DFT results

According to HSE06, Ga$_{3}$BP$_{4}$ (R3m) (+1% uniaxial strain along [0001]) has a theoretical minimum direct band gap of 1.613 eV.

Experimentally, unstrained WO3 (P21/c) has a smallest direct gap of 3.5 eV (direct optical gap, photoelectrochemical). At the WC level, ReO3-type tungsten trioxide (+4.5% shear strain between [001] and [110]) shows a theoretical minimum direct band gap of 1.534 eV.

When unstrained LiGaS2 (Pna21) is measured, the band gap is 4.15 eV. At the B3LYP level, lithium thiogallate (LiGaS$_{2}$) (P$\bar{4}$m2) (on the lattice of LiInS2) shows a theoretical minimum direct band gap of 2.926 eV.

According to HSE12s, magnesium cyanamide (MgCN$_{2}$) (R$\bar{3}$m) (+1% biaxial strain in the (11-20) plane) has a theoretical minimum direct band gap of 5.935 eV.

According to MN12-SX, ScY$_{2}$Ga$_{2}$N$_{5}$ (R3m) has a theoretical minimum direct band gap of 2.389 eV.

According to PBEsol, LiNbPtCd (F$\bar{4}$3m) has a theoretical minimum direct band gap of 0.905 eV.

According to N12-SX, SrGeAs$_{2}$O$_{8}$ (C2/m) has a theoretical minimum direct band gap of 5.315 eV.

At the HISS+SOC level, CsKOsO$_{4}$ (I$\bar{4}$) shows a theoretical minimum direct band gap of 3.381 eV, a Voigt–Reuss–Hill shear modulus of 4.19 GPa, an E$_{VRH}$ of 11.55 GPa, an elastic modulus C$_{11}$ of 29.47 GPa, an elastic modulus C$_{12}$ of 11.18 GPa and an elastic modulus C$_{13}$ of 11.04 GPa.